Computed values

According to r²SCAN, ordered Hf$_{0.25}$Zr$_{0.5}$Ti$_{0.25}$Si (Pm) has a density of states within about 0.4 eV of the Fermi level of 0.310 states/eV per atom.
At the PBE level, mercury at the aluminum position (site 4 of 5) in TiMoAl$_{10}$ (P312) (1-in-30 replacement) (remark: doubtful) shows a density of states within about 0.4 eV of the Fermi level of 0.520 states/eV per atom.
According to WC, arsenic at the tellurium position in a sheet of HfSeTe (25% As substitution) (remark: doubtful) has a density of states within about 0.4 eV of the Fermi level of 0.266 states/eV per atom.
At the PBEsol level, zinc at the copper position (16-fold site) in LuCu$_{5}$ (F$\bar{4}$3m) (1-in-20 replacement) shows a density of states within about 0.4 eV of the Fermi level of 0.480 states/eV per atom.
According to PBE+D3(BJ), HfSTe (P$\bar{6}$m2) has a density of states within about 0.4 eV of the Fermi level of 0.559 states/eV per atom.
At the RPBE level, L12 PdAu$_{3}$ (Pm$\bar{3}$m) shows a density of states within about 0.4 eV of the Fermi level of 0.366 states/eV per atom.
According to PBEsol, a neutral Ba vacancy (site 2 of 2) in Ba3CaRu2O9 (P-3m1) (30-atom cell) (remark: doubtful) has a density of states within about 0.4 eV of the Fermi level of 0.524 states/eV per atom.
At the LDA level, silver at the nickel position in PtNi$_{2}$ (P$\bar{3}$m1) (-3% (0001) biaxial strain ({111} of the parent cubic lattice), 25% Ag-doped) shows a density of states within about 0.4 eV of the Fermi level of 1.215 states/eV per atom, a spin polarisation near the Fermi level of -51.73 %, a net spin moment of the cell of 2.209 μB and a largest spin moment on one atom of 0.705 μB.
At the PBE level, a neutral vacancy on the yttrium sublattice in cubic Laves phase YRh$_{2}$ (24-site supercell) shows a density of states within about 0.4 eV of the Fermi level of 0.771 states/eV per atom.
According to PBEsol, CdSnPAs (R3m) has a density of states within about 0.4 eV of the Fermi level of 0.249 states/eV per atom.
At the LDA level, niccolite (NiAs) shows a density of states within about 0.4 eV of the Fermi level of 0.581 states/eV per atom.
At the LDA level, TaMoCN (P3m1) shows a density of states within about 0.4 eV of the Fermi level of 0.319 states/eV per atom.
At the optB88-vdW level, NbMoS$_{4}$ (Pmma) shows a density of states within about 0.4 eV of the Fermi level of 0.459 states/eV per atom.
According to PBE+D3(BJ), a neutral tantalum-on-molybdenum antisite (site 1 of 2) in TaWMo$_{2}$S$_{8}$ (Pmm2) (24-site supercell) (remark: doubtful) has a density of states within about 0.4 eV of the Fermi level of 0.339 states/eV per atom.
According to PBEsol, HfW$_{3}$O$_{8}$ (C2/m) has a density of states within about 0.4 eV of the Fermi level of 0.420 states/eV per atom.
According to PBEsol, RuIrO$_{4}$ (Cmmm) (in-plane biaxial strain of -1.5%, (100)-oriented, i.e. {110} in the tetragonal setting) has a density of states within about 0.4 eV of the Fermi level of 0.487 states/eV per atom.
At the PBEsol level, Hg substituting for In in Ag9In2Sn (P-3m1) (16.7% Hg) shows a density of states within about 0.4 eV of the Fermi level of 0.291 states/eV per atom.
According to PBE, zirconium at the tantalum position (3-fold site) in Ta$_{2}$NbN$_{3}$ (P$\bar{6}$) (25% Zr substitution) has a density of states within about 0.4 eV of the Fermi level of 0.139 states/eV per atom.
According to LAK, ordered Si$_{0.5}$Ge$_{0.25}$Sn$_{0.25}$ (R3m) has a density of states within about 0.4 eV of the Fermi level of 0.033 states/eV per atom.
According to PBEsol, F substituting for O (site 7 of 8) in NbWTi2O8 (Pm) (12.5% F) has a density of states within about 0.4 eV of the Fermi level of 0.499 states/eV per atom.
According to r²SCAN, silicon at the nitrogen position in rocksalt InN (Fm$\bar{3}$m) (25% Si substitution) (remark: doubtful) has a density of states within about 0.4 eV of the Fermi level of 0.449 states/eV per atom.
According to r²SCAN, VTaC2 (R-3m) has a density of states within about 0.4 eV of the Fermi level of 0.409 states/eV per atom.
According to PBEsol, arsenic at the sulfur position in NiCo$_{2}$S$_{4}$ (Fd$\bar{3}$m) (6.25% As substitution) has a density of states within about 0.4 eV of the Fermi level of 0.492 states/eV per atom.
At the PBE level, MoPt2-type WPt$_{2}$ shows a density of states within about 0.4 eV of the Fermi level of 0.513 states/eV per atom.